According to r2SCAN+rVV10, the reaction MoOCl4 → MoOCl3* + Cl* at a full inhibitor layer of pyridine (bound by pyridine → C5H4N* + ½ H2; 4.5 per nm²) on clean (100)-oriented TiN surface (supercell area of 1.78 nm²) (remark: its electronic state is in doubt) has a reacting Mo-Cl distance at the transition state of 3.11 Å and a reacting Cl-Ti distance at the transition state of 2.62 Å. At the r2SCAN+rVV10 level, the reaction MoO2Cl2 → MoO2Cl* + Cl* at a full inhibitor layer of acetic acid (bound by AcOH → C2H3O2* + ½ H2; 7.4 per nm²), less one molecule per cell, on pristine W(110) (supercell area of 1.48 nm²) (remark: an unconfirmed saddle; the inhibitors move aside, over an unknown barrier) shows a reacting Mo-Cl distance at the transition state of 2.97 Å and a reacting Cl-W distance at the transition state of 2.40 Å.